When a polycrystalline C11b MoSi2 interconnect line with a 1 nm nonconducting liner (trench twice as deep as wide, 295 K, diffuse walls, grain length three times the conductor's width) is calculated with PBEsol + a Boltzmann-Landauer line model (remark: not checked against measurements; some of the line model's inputs missed their lab checks; the grain boundaries' resistance may depend on the cell; the grain boundaries' resistance may not be converged), the R/L at 12 nm trench width is 5940 Ω/μm.